lanthanum rhodium silicide La$_2$RhSi [Amm2] by r2SCAN => absorptive part ε$_2$ of the interband dielectric function averaged from 800 to 2500 nm 35
scandium copper antimonide Sc$_2$CuSb$_4$ [P-4m2] by r2SCAN => absorptive part ε$_2$ of the interband dielectric function averaged from 800 to 2500 nm 23
SnSbTeSe$_2$ [P2$_1$/m] by r2SCAN+rVV10 => absorptive part ε$_2$ of the interband dielectric function averaged from 800 to 2500 nm 9.9
Y2PdZn3Al4 [P-4m2] by r2SCAN => absorptive part ε$_2$ of the interband dielectric function averaged from 800 to 2500 nm 28
lanthanum indium aluminum germanide La$_3$In$_3$AlGe$_2$ [P-62m] by r2SCAN => absorptive part ε$_2$ of the interband dielectric function averaged from 800 to 2500 nm 49
niobium gallium germanide Nb$_5$Ga$_2$Ge [I4/mcm] by r2SCAN => absorptive part ε$_2$ of the interband dielectric function averaged from 800 to 2500 nm 36
Ba-Y-Sn compound BaYSn$_2$ [P4/mmm] by r2SCAN => absorptive part ε$_2$ of the interband dielectric function averaged from 800 to 2500 nm 20
La-Cu-Zn-Al compound La$_2$Cu$_3$ZnAl$_4$ [P-4m2] by r2SCAN => absorptive part ε$_2$ of the interband dielectric function averaged from 800 to 2500 nm 31
yttrium rhodium boride YRh$_4$B$_4$ [P4$_2$/n] by r2SCAN => absorptive part ε$_2$ of the interband dielectric function averaged from 800 to 2500 nm 29
Sc-Cu-Zn compound Sc$_6$CuZn$_5$ [Cmmm] by r2SCAN => absorptive part ε$_2$ of the interband dielectric function averaged from 800 to 2500 nm 9.3
Ti-Mn-Pt compound Ti$_2$MnPt [P4/mmm] by r2SCAN => absorptive part ε$_2$ of the interband dielectric function averaged from 800 to 2500 nm 22
Au4InGa2 [R-3m] by r2SCAN => absorptive part ε$_2$ of the interband dielectric function averaged from 800 to 2500 nm 52
La-Zn-Bi compound La$_4$Zn$_3$Bi$_8$ [I-42m] by r2SCAN+rVV10 => absorptive part ε$_2$ of the interband dielectric function averaged from 800 to 2500 nm 14
Ba2InGe2 [C2/m] by r2SCAN => absorptive part ε$_2$ of the interband dielectric function averaged from 800 to 2500 nm 14
ScCo$_2$GeC [Cmcm] by r2SCAN => absorptive part ε$_2$ of the interband dielectric function averaged from 800 to 2500 nm 27
nickel aluminum boride Ni$_3$Al$_2$B$_2$ [Cmmm] by r2SCAN => absorptive part ε$_2$ of the interband dielectric function averaged from 800 to 2500 nm 21
CuPdSe2 [Pmna] by r2SCAN => absorptive part ε$_2$ of the interband dielectric function averaged from 800 to 2500 nm 11
manganese palladium sulfide Mn$_2$Pd$_8$S [P4/mmm] by r2SCAN => absorptive part ε$_2$ of the interband dielectric function averaged from 800 to 2500 nm 42
Hf-Pd-Sn compound HfPd$_{12}$Sn$_3$ [P4/mmm] by r2SCAN => absorptive part ε$_2$ of the interband dielectric function averaged from 800 to 2500 nm 42
barium calcium gallium germanide BaCaGaGe [Amm2] by r2SCAN => absorptive part ε$_2$ of the interband dielectric function averaged from 800 to 2500 nm 11
calcium lanthanum ruthenium carbide Ca$_2$LaRuC$_4$ [C2/m] by r2SCAN => absorptive part ε$_2$ of the interband dielectric function averaged from 800 to 2500 nm 12
CoPd2Ag [P4/mmm] by r2SCAN => absorptive part ε$_2$ of the interband dielectric function averaged from 800 to 2500 nm 54
ZrCoIn [P-62m] by r2SCAN => absorptive part ε$_2$ of the interband dielectric function averaged from 800 to 2500 nm 24
Sc$_8$Sb$_3$PTe$_4$ [R-3m] by r2SCAN => absorptive part ε$_2$ of the interband dielectric function averaged from 800 to 2500 nm 9.6
Nb-Sn-Bi compound NbSnBi [Fddd] by r2SCAN => absorptive part ε$_2$ of the interband dielectric function averaged from 800 to 2500 nm 35
Li-Pa-Pt compound LiPaPt$_6$ [P4/mmm] by r2SCAN => absorptive part ε$_2$ of the interband dielectric function averaged from 800 to 2500 nm 28
Mg-Ti-Ir compound MgTi$_3$Ir$_4$ [R-3m] by r2SCAN => absorptive part ε$_2$ of the interband dielectric function averaged from 800 to 2500 nm 28
lanthanum iridium silicide LaIrSi [P2$_1$/c] by r2SCAN => absorptive part ε$_2$ of the interband dielectric function averaged from 800 to 2500 nm 24
V3Mn [Cmcm] by r2SCAN => absorptive part ε$_2$ of the interband dielectric function averaged from 800 to 2500 nm 42
lanthanum palladium tin antimonide La$_2$Pd$_4$SnSb$_3$ [P-4m2] by r2SCAN => absorptive part ε$_2$ of the interband dielectric function averaged from 800 to 2500 nm 25
Sc-Ti-Ni compound Sc$_2$TiNi$_3$ [Immm] by r2SCAN => absorptive part ε$_2$ of the interband dielectric function averaged from 800 to 2500 nm 35
barium nickel phosphide Ba$_3$Ni$_2$P$_4$ [C2/m] by r2SCAN => absorptive part ε$_2$ of the interband dielectric function averaged from 800 to 2500 nm 12